Calculations on cubic Si₇Ge (space group #215) with GFN1-xTB (tight binding) yield a cell volume per atom of 22.3 Å3/atom.